Calculated properties

* LiCo2Ge (space group Fm-3m): DFT (r2SCAN) real part ε$_1$ of the complex permittivity for 633 nm light -4.8, imaginary dielectric function ε$_2$(633 nm) 20
* triclinic C$_{10}$H$_{10}$Cl$_6$OZr (space group P$\bar{1}$, no. 2): r2SCAN+rVV10 conduction-band density-of-states effective mass 9.5 mₑ, electron effective density of states (Nc) at 300 K 7.3e+20 cm⁻³, gap to the next-higher conduction band 0.00 eV, hole density-of-states effective mass 15 mₑ, effective density of states at the valence band edge at 300 K 1.5e+21 cm⁻³, valence-band separation E$_{v1}$ − E$_{v2}$ 0.06 eV
* rhombohedral La$_3$Y$_5$Se$_8$ (space group R$\bar{3}$m, no. 166): r2SCAN+rVV10 wavelength of the reflectance dip 400 nm, reflectance at the dip 6 %
* Y2IrZnC (space group P4/mmm): DFT (r2SCAN) worst-axis ρ$_{0λ}$ 17.3 ×10⁻¹⁶ Ω m²